amorphous HfO₂ with 6.7×10¹⁴ OH/cm², reaction O-H* + Ru(EtCp)2 → O-Ru(EtCp)* + EtCpH (Ru(EtCp)2 = bis(ethylcyclopentadienyl)ruthenium) at a full inhibitor layer of butylphosphonic acid (bound by BuPO3H2 + OH* → PC4H10O3* + H2O; 3.3 per nm²), less one molecule per cell,, 1.19 nm² supercell by HSE06-D3(BJ)//r2SCAN+rVV10 (remark: not checked against measurements; one patch of a glass that a learned potential made) => reaction energy (from the separated reactants to the adsorbed products) 0.68 eV, reaction energy (from the separated reactants to the separated products) 1.17 eV
SiOH(a) → OH(a) + Si(a) on the Mo(110) facet by RPBE//rev-vdW-DF2 (remark: not checked against measurements) => reaction energy (each species adsorbed separately) 0.06 eV
amorphous InGaZnO4 (cooled at 270 K/ps), Ga atom (bonded to 4 O; 3.35 Å from the defect) at interstitial H (charge -1; as a hydroxyl; nearest metals Ga at 2.6 Å, Zn at 2.6 Å, Ga at 2.7 Å, Zn at 2.7 Å and In at 3.0 Å) by LAK on r2SCAN geometries (remark: such values missed their lab check; a learned potential made the glass; it may ionize in a larger cell; metals trap two of the electrons, and in HSE06 such forms are almost never as stable as charge +1; includes a lasting rearrangement of the glass) => quadrupole coupling C_Q of ⁷¹Ga 13.1 MHz
amorphous Ga₂O₃, Ga atom (bonded to 4 O; to 5 O without the defect; 3.41 Å from the defect) at an O vacancy (charge 0; the missing O was bonded to 3 Ga; nearest metals Ga at 1.3 Å, Ga at 1.8 Å, Ga at 1.9 Å, Ga at 3.2 Å and Ga at 3.4 Å) by HSE06 on r2SCAN geometries (remark: such values missed their lab check; a learned potential made the glass; includes a lasting rearrangement of the glass; the sign means little, as η is near 1) => quadrupole coupling C_Q of ⁷¹Ga -20.8 MHz